With LDA, we obtain for Ag1 Co2 Sn1 (P4/mmm) an elastic stiffness c13 of 175.6 GPa, an elastic stiffness c33 of 198.6 GPa, an elastic stiffness c44 of 116.7 GPa, a highest phonon frequency at q = 0 for the cell used in the calculation of 253.1 cm⁻¹, a largest on-site spin moment of 0.566 Bohr magnetons and a magnetocrystalline anisotropy energy (MAE, easy axis positive) of -0.109 meV/atom.

Calculations on Al2 Ga1 In1 Mn4 (P4/mmm) (1 + 1 superlattice) with rVV10 yield an elastic stiffness c13 of 93.68 GPa, an elastic stiffness c33 of 154.7 GPa, an elastic stiffness c44 of 92.15 GPa, a largest on-site spin moment of 2.469 Bohr magnetons, a magnetocrystalline anisotropy energy (MAE, easy axis positive) of 0.162 meV/atom and a volumetric magnetocrystalline anisotropy Kmc (positive for easy axis, negative for easy plane) of 1.822 MJ/m³.

Calculations on InCrFBr2 (P4/mmm) with PBEsol yield an elastic stiffness c13 of 24.79 GPa, an elastic stiffness c33 of 137.9 GPa, an elastic stiffness c44 of 16.94 GPa, a largest on-site spin moment of 3.422 Bohr magnetons, a polycrystalline Poisson's ratio ν (Hill average) of 0.303 and a vL (polycrystal) of 3.863 km/s.

With r²SCAN, we obtain for Co2 Cu1 Ti1 (P4/mmm) (remark: doubtful) an elastic stiffness c13 of 152.7 GPa, an elastic stiffness c33 of 237.6 GPa, an elastic stiffness c44 of 145.5 GPa, a largest on-site spin moment of 0.902 Bohr magnetons, a polycrystalline Poisson's ratio ν (Hill average) of 0.266 and a vL (polycrystal) of 6.312 km/s.

Calculations on Fe1 Ga2 Ir4 Zn1 (P4/mmm) with LDA yield an elastic stiffness c13 of 217.9 GPa, an elastic stiffness c33 of 373.7 GPa, an elastic stiffness c44 of 129.0 GPa, a largest on-site spin moment of 3.049 Bohr magnetons, an orbital part of the moment on the most strongly magnetic element of 0.058 Bohr magnetons and a polycrystalline Poisson's ratio ν (Hill average) of 0.329.

With PBEsol, we obtain for Co4 Cu1 Mn1 Sn2 (P4/mmm) (1 + 1 superlattice) an elastic stiffness c13 of 174.8 GPa, an elastic stiffness c33 of 224.3 GPa, an elastic stiffness c44 of 120.5 GPa, a largest on-site spin moment of 2.871 Bohr magnetons, a polycrystalline Poisson's ratio ν (Hill average) of 0.329 and a vL (polycrystal) of 5.372 km/s.

With LDA, we obtain for Fe3 Ir1 Ti4 (P4/mmm) an elastic stiffness c13 of 185.1 GPa, an elastic stiffness c33 of 333.4 GPa, an elastic stiffness c44 of 70.30 GPa, a largest on-site spin moment of 0.157 Bohr magnetons, a polycrystalline Poisson's ratio ν (Hill average) of 0.345 and a vL (polycrystal) of 6.113 km/s.

With PBEsol, we obtain for L10 NiFe an elastic stiffness c13 of 164.7 GPa, an elastic stiffness c33 of 341.3 GPa, an elastic stiffness c44 of 146.0 GPa, a largest on-site spin moment of 2.568 Bohr magnetons, a polycrystalline Poisson's ratio ν (Hill average) of 0.285 and a vL (polycrystal) of 6.243 km/s. Experimentally, Fe0.5Ni0.5 (alloy, Fm-3m) has an ordered moment of 2.54 μB (single crystal, for Fe, 300 K, disordered, neutron scattering).

Calculations on Fe4 Ga1 In1 (P-3m1) (1 + 1 superlattice) with PBEsol yield an elastic stiffness c13 of 94.99 GPa, an elastic stiffness c33 of 263.1 GPa, an elastic stiffness c44 of 58.86 GPa, a largest on-site spin moment of 2.269 Bohr magnetons, a magnetocrystalline anisotropy energy (MAE, easy axis positive) of -0.056 meV/atom and a volumetric magnetocrystalline anisotropy Kmc (positive for easy axis, negative for easy plane) of -0.691 MJ/m³.